DFT results

r²SCAN ΔSCF run on amorphous In-Ga-Zn oxide (In:Ga:Zn = 10:1:1), O atom (neighbours In at 2.01 Å (which has 5 O), In at 2.08 Å (6 O); 3.85 Å from the defect) at an O vacancy (charge +2; the missing O was bonded to 2 In and 1 Ga; nearest metals Ga at 1.3 Å, In at 2.4 Å, In at 2.5 Å, Zn at 2.9 Å and In at 3.3 Å) (remark: not checked against measurements; a learned potential made the glass; includes a lasting rearrangement of the glass; without the cell's charged background, about 0.2 eV higher per unit of positive charge) finished: O 1s BE shift vs. mean O BE of the defect-free film = -1.05 eV
r²SCAN run on O replacing a dangling-bond N atom whose back-bonds go to two Si and one Ga, near an interface of Si3N4 on polar Al0.25Ga0.75N, Al0.25Ga0.75N(0001) metal face/a-Si3N4 interface 1, 1.3 Å into the Si3N4 (remark: one site in one model; not checked against measurements) finished: ΔE of passivation with O2 and N2 molecular references at EF = E_midgap(Al0.25Ga0.75N), negative = exothermic = -3.13 eV